DFT results

compound & system & theory & remark & ΔG$_{IM4}$ relative to the sum of the isolated reactants (adduct, T = 25 °C) [kJ mol⁻¹] & relative free energy ΔG of the Ge–O bond-breaking transition state TS5 at 25 °C (separated reactants taken as zero) [kJ mol⁻¹] & ΔG of the product complex vs. separated reactants (25 °C) [kJ mol⁻¹] \\
\hline
wet-etch step in which aqueous F⁻ breaks the Ge-O bond of Ge(OH)F$_2$-OSiH$_3$ (cluster model for SiGe oxide) & associative attack at 1 molar etchant, with 3 more water molecules included explicitly & ωB97M-V/SMD//B3LYP-D4 & this method missed its lab check & -24.7 & -14.9 & -30.8 \\